First-principles data

Formula & Symmetry & Functional & Volume [Å³/atom] \\
\hline
sodium calcium chloride (Na2Ca3Cl8) & Pmmm & r2SCAN+rVV10 & 26.7 \\
NiTi(BO3)2 & R-3 & DFT-PBE & 9.2 \\